DFT results

Calculations on Ti3VWC5 (space group R3m) with PET-OMAD-S (machine-learned potential) yield an energy of formation of -0.7 eV/atom.
Calculations on vacancy-ordered double perovskite Cs2WCl6 (space group Fm-3m) with PET-OMAD-S (machine-learned potential) yield an energy of formation of -1.4 eV/atom. In experiments on it, the formation enthalpy is -1446 kJ/mol (298 K, combustion calorimetry).
With DFT (PBEsol), we obtain for BaCa2S3 (space group P-3m1) an energy of formation of -2.2 eV/atom.
With PBE+U, we obtain for V4Mn2Ni3O18 (space group P-1) an energy of formation of -1.8 eV/atom.
With r2SCAN meta-GGA, we obtain for MgAl2TiO6 (space group P4/mmm) an energy of formation of -2.7 eV/atom.
With DFT (PBEsol), we obtain for Mg3Ag2Se4 (space group P-43m) an energy of formation of -0.8 eV/atom.
Calculations on MnAu3 (space group Cmmm) with DFT (PBEsol) (remark: not the ground state) yield an energy of formation of 0.1 eV/atom.
Calculations on MnZrO2Br2 (space group Pmm2) with vdW-DF-cx yield an energy of formation of -2.2 eV/atom.
With DFT-LDA, we obtain for Sr3ZnFe2O6 (space group P4/mmm) an energy of formation of -2.2 eV/atom.
Calculations on B4N3P (space group Imm2) with DFT-LDA (remark: doubtful: it includes the strain energy of another functional's geometry) yield an energy of formation of -0.8 eV/atom.
With MS2, we obtain for gallium oxide (Ga2O3) (space group R-3) (remark: doubtful: it includes the strain energy of another functional's geometry) an energy of formation of -1.8 eV/atom. As measured, Ga2O3 (C2/m) has a formation enthalpy of -1083.5 kJ/mol (298 K).
With r2SCAN meta-GGA, we obtain for TaW3S2Se6 (space group Pm) (remark: doubtful: it includes the strain energy of another functional's geometry) an energy of formation of -0.7 eV/atom.
With r2SCAN meta-GGA, we obtain for TaNb2VO10 (space group Pm) (remark: doubtful: it includes the strain energy of another functional's geometry) an energy of formation of -2.8 eV/atom.
With PET-MAD-S 1.6 (machine-learned potential), we obtain for Sb5As3 (space group Cm) (remark: doubtful: it relaxed to a cell whose proportions differ from the given one's by over 8%) an energy of formation of 0.0 eV/atom.
With MACE-MPA-0 (machine-learned potential), we obtain for IrNi3Si8 (space group P4/mmm) an energy of formation of -0.4 eV/atom.
With PET-OMat-S (machine-learned potential), we obtain for ZnGeN2 (space group R-3m) an energy of formation of 0.2 eV/atom.
Calculations on Al7As3PSb3 (space group P1) with PET-OMat-S+D3(BJ) (machine-learned potential) yield an energy of formation of -0.3 eV/atom.
With PET-MAD-S 1.6 (machine-learned potential), we obtain for a 2D sheet of Bi3Se4 an energy of formation of -0.3 eV/atom.
With TPSS, we obtain for LiAgB2Si2 (space group P-3m1) (remark: doubtful: it includes the strain energy of another functional's geometry) an energy of formation of 0.1 eV/atom.
With r2SCAN meta-GGA, we obtain for Mg2TiSiO6 (space group R3) (remark: doubtful: it includes the strain energy of another functional's geometry) an energy of formation of -3.1 eV/atom.
Calculations on KScZr2O6 (space group P4/mmm) with MACE-MPA-0+D3(BJ) (machine-learned potential) yield an energy of formation of -3.0 eV/atom.
Calculations on SrCaRu2O6 (space group P4/mmm) with MACE-MPA-0 (machine-learned potential) yield an energy of formation of -1.8 eV/atom.
With DFT (PBEsol), we obtain for PtMn (space group P4/mmm) (remark: doubtful: the run may have ended in a false, metastable or unconverged electronic or spin state) an energy of formation of -0.4 eV/atom.
With r2SCAN meta-GGA, we obtain for ordered AlP0.2As0.8 (space group R3m) an energy of formation of -0.7 eV/atom.
Calculations on Na6CS (space group P-6m2) with DFT (PBE) (remark: doubtful: it includes the strain energy of another functional's geometry) yield an energy of formation of 0.1 eV/atom.
With DFT (PBE), we obtain for Be2LaN2Cl (space group P-6m2) an energy of formation of -0.8 eV/atom.
Calculations on Sr2RuO2S2 (space group I4/mmm) with DFT (PBEsol) yield an energy of formation of -1.7 eV/atom.
With r2SCAN meta-GGA, we obtain for CO2 (space group P42/mnm) an energy of formation of 0.1 eV/atom.
Calculations on ordered Al0.5In0.5P0.25As0.5Sb0.25 (space group Pmm2) with PET-OMAD-S (machine-learned potential) yield an energy of formation of -0.2 eV/atom.
Calculations on VSnS4 (space group P2/m) with r2SCAN meta-GGA (remark: not the ground state; doubtful: it includes the strain energy of another functional's geometry) yield an energy of formation of -0.7 eV/atom.
Calculations on MgLu2O4 (space group I4/mmm) with SevenNet-l3i5 (machine-learned potential) yield an energy of formation of -3.1 eV/atom.
With PBE+D3(BJ), we obtain for In4B4As3Sb5 (space group Pmm2) (remark: doubtful: it includes the strain energy of another functional's geometry) an energy of formation of 0.4 eV/atom.